Sn₄Ga₂Co₂SrBa (Amm2, no. 38) | rVV10 | density of states within about 0.2 eV of the Fermi level 0.680 states/eV per atom
ZrZn3 (P63/mmc) | DFT-r2SCAN | density of states within about 0.2 eV of the Fermi level 0.395 states/eV per atom
Cu₆MoTi₂ (P6/mmm, no. 191) | DFT-HSE06 | density of states within about 0.2 eV of the Fermi level 0.298 states/eV per atom
AgTiMg₄ (P4/mmm, no. 123), using the Mg₄ScAg cell parameters | DFT-HSE06 | density of states within about 0.2 eV of the Fermi level 0.484 states/eV per atom
CeHI₂ (P6₃/mmc, no. 194) | DFT (LDA) | density of states within about 0.2 eV of the Fermi level 2.945 states/eV per atom | spin polarisation near the Fermi level 99.84 % | largest spin moment on one atom 0.898 μB
Co₂LuGe₂ (I4/mmm, no. 139), uniaxially strained by -1.5% along [001] | DFT-r2SCAN | density of states within about 0.2 eV of the Fermi level 0.529 states/eV per atom | energy relative to the unstrained cell 2.072 meV/atom | uniaxial stress, positive in tension -2.594 GPa
HgCd3S2Se2 (R3m) | vdW-DF3-opt1 | density of states within about 0.2 eV of the Fermi level 0.373 states/eV per atom
ZrHfC (Pmn2₁, no. 31) | HSE03 | density of states within about 0.2 eV of the Fermi level 0.505 states/eV per atom